formula  space group  case  method  volume [Å³/atom]
Be$_{19}$B$_{2}$C$_{9}$  P6$_{3}$mc  -  r²SCANh  6.8
YCu$_{3}$O$_{6}$  P31m  -  DFT (r2SCAN)  10.6
Y$_{5}$N$_{4}$  R-3m  -  DFT (r2SCAN)  16.8
NbVO$_{4}$F$_{2}$  Pmn2$_{1}$  non-spin-polarized  r²SCAN+rVV10  12.9
Ca$_{2}$Ni$_{9}$O$_{13}$  Cm  -  DFT (r2SCAN)  9.6
quadruple perovskite CaCu$_{3}$Fe$_{4}$O$_{12}$  Im-3  -  r²SCAN+U  9.9
Zn$_{3}$O$_{2}$Te  P1  -  r²SCAN+rVV10  17.1
HoTi$_{2}$Al  P-1  -  DFT (r2SCAN)  19.9
Sb(SO$_{4}$)F$_{3}$  P2$_{1}$2$_{1}$2$_{1}$  -  r²SCAN+rVV10  13.3
MnSc$_{2}$HfSe$_{6}$  Fdd2  -  r²SCAN+rVV10  23.6
Sr$_{2}$Mg$_{3}$O$_{5}$  C2/m  -  DFT (r2SCAN)  12.6
LaAgMgSe$_{3}$  Pnma  -  r²SCAN+rVV10  24.1
ordered W$_{0.5}$Mo$_{0.5}$CrC$_{2}$  R-3m  non-spin-polarized  DFT (r2SCAN)  9.4
NdFeTe$_{3}$  Cmcm  -  r²SCAN+rVV10  26.6
BiCuNi$_{2}$O$_{6}$  P1  -  r²SCAN+U+rVV10  10.5
SbAsSe4  P21  -  r²SCAN+rVV10  26.8